DFT results

The (100) surface of MoAl4 (I4/m) (13.1 Å film) was studied in HSE06, where its DOS within ~0.2 eV of E<sub>F</sub> equals 0.295 states/eV per atom.
Within r2SCAN, the (0001) surface of Co3Sn4 (R-3m) (8.8 Å film) is found to have a DOS within ~0.2 eV of E<sub>F</sub> of 0.724 states/eV per atom.
The (110) surface of ScZr4N5 (I4/m) (10.1 Å film) was studied in LDA, where its DOS within ~0.2 eV of E<sub>F</sub> equals 0.362 states/eV per atom.
a (110)-oriented intermetallic IrRhZnGa surface (F-43m) (d<sub>slab</sub> = 6.3 Å) was studied in v2-sregTM, where its DOS within ~0.2 eV of E<sub>F</sub> equals 0.534 states/eV per atom.
Within LDA, the (010) facet of yttrium zinc selenide Y<sub>6</sub>ZnSe<sub>5</sub> (C2/m) (d<sub>slab</sub> = 12.1 Å) is found to have a DOS within ~0.2 eV of E<sub>F</sub> of 0.485 states/eV per atom.
Within PBEsol, a (110)-oriented intermetallic Ti<sub>4</sub>FePd<sub>3</sub> surface (P4/mmm) (d<sub>slab</sub> = 8.0 Å) is found to have a DOS within ~0.2 eV of E<sub>F</sub> of 1.171 states/eV per atom.
The (100) surface of Hf4NiGe (I422) (12.9 Å film) was studied in optB86b-vdW, where its DOS within ~0.2 eV of E<sub>F</sub> equals 1.128 states/eV per atom.
A (10-10)-oriented film of intermetallic LaRhGa (slab thickness of about 12 Å, surface indexed in the ordered cell) was studied in r2SCAN, where its DOS within ~0.2 eV of E<sub>F</sub> equals 0.725 states/eV per atom.
Within BEEF-vdW, a (110)-oriented intermetallic MgCoZn<sub>12</sub> surface (C2/m) (d<sub>slab</sub> = 11.7 Å) is found to have a DOS within ~0.2 eV of E<sub>F</sub> of 0.328 states/eV per atom.
The (001) surface of Ir2O2F3 (C2/c) (5.4 Å film) was studied in r2SCAN, where its DOS within ~0.2 eV of E<sub>F</sub> equals 0.685 states/eV per atom.
a (001)-oriented Zr<sub>6</sub>N<sub>2</sub>O surface (Pnnm) (d<sub>slab</sub> = 9.7 Å) was studied in vdW-DF2, where its DOS within ~0.2 eV of E<sub>F</sub> equals 0.773 states/eV per atom.
a (10-11)-oriented intermetallic La<sub>6</sub>AuAg<sub>2</sub> surface (P-3m1) (d<sub>slab</sub> = 8.5 Å) was studied in PBEsol, where its DOS within ~0.2 eV of E<sub>F</sub> equals 1.355 states/eV per atom.
a (0001)-oriented intermetallic ScTi<sub>3</sub>In<sub>3</sub> surface (P6<sub>3</sub>/m) (d<sub>slab</sub> = 9.4 Å) was studied in r2SCAN, where its DOS within ~0.2 eV of E<sub>F</sub> equals 1.018 states/eV per atom.
the tin tantalum vanadium sulfide SnTaVS<sub>6</sub> (Cm) was studied in OFR2, where its DOS within ~0.2 eV of E<sub>F</sub> equals 0.237 states/eV per atom, its spin polarization near E<sub>F</sub> equals 73.65 % and its maximum local spin moment equals 1.551 μB.
a (001)-oriented intermetallic Pt<sub>5</sub>Ni<sub>4</sub> surface (C2/m) (d<sub>slab</sub> = 7.6 Å) was studied in mBEEF, where its DOS within ~0.2 eV of E<sub>F</sub> equals 0.927 states/eV per atom, its spin polarization near E<sub>F</sub> equals -27.19 % and its maximum local spin moment equals 1.092 μB.
a (010)-oriented intermetallic Ta<sub>5</sub>Pt surface (Cmmm) (d<sub>slab</sub> = 13.5 Å) was studied in rMS-RPBEl, where its DOS within ~0.2 eV of E<sub>F</sub> equals 1.000 states/eV per atom.
The (100) surface of ScZr2Ni2 (P4/mbm) (10.9 Å film) was studied in MS0, where its DOS within ~0.2 eV of E<sub>F</sub> equals 0.867 states/eV per atom.
a (110)-oriented intermetallic Mn<sub>2</sub>FePdNi<sub>2</sub> surface (P4mm) (d<sub>slab</sub> = 5.8 Å) was studied in r2SCAN, where its DOS within ~0.2 eV of E<sub>F</sub> equals 0.529 states/eV per atom, its spin polarization near E<sub>F</sub> equals -39.90 % and its maximum local spin moment equals 4.251 μB.
Within AM05, a (100)-oriented film of intermetallic Ca<sub>2</sub>AgIn (~10 Å thick ({110} of the parent cubic lattice)) (remark: doubtful) is found to have a DOS within ~0.2 eV of E<sub>F</sub> of 0.683 states/eV per atom.
intermetallic Nb<sub>2</sub>Ru<sub>3</sub>In (P4/mmm) was studied in BEEF-vdW, where its DOS within ~0.2 eV of E<sub>F</sub> equals 0.846 states/eV per atom.
a (11-20)-oriented ordered W<sub>0.5</sub>Mo<sub>0.5</sub>Ge surface (P-6m2) (d<sub>slab</sub> = 7.9 Å) was studied in PBEsol, where its DOS within ~0.2 eV of E<sub>F</sub> equals 0.347 states/eV per atom.
Within HISS, a (110)-oriented intermetallic Rh<sub>4</sub>PtAl<sub>5</sub> surface (P4/mmm) (d<sub>slab</sub> = 4.2 Å) is found to have a DOS within ~0.2 eV of E<sub>F</sub> of 0.313 states/eV per atom.
Within r²SCAN+SOC, a (101)-oriented intermetallic La<sub>4</sub>RhPd surface (P4/mcc) (d<sub>slab</sub> = 7.1 Å) is found to have a DOS within ~0.2 eV of E<sub>F</sub> of 1.139 states/eV per atom.
The (101) surface of Y2Au2Bi (P4/mbm) (10.3 Å film) was studied in HSE06, where its DOS within ~0.2 eV of E<sub>F</sub> equals 0.453 states/eV per atom.